Calculated properties

Formula, Symmetry, Theory, Density [g/cm³], Energy above competing phases [meV/atom], Cohesive energy [eV/atom]
LiAg2VO4, Cc, r²SCAN, 5.19, 21, 4.59
CaAg2WS4, Pca21, r²SCAN, 5.49, 43, 4.41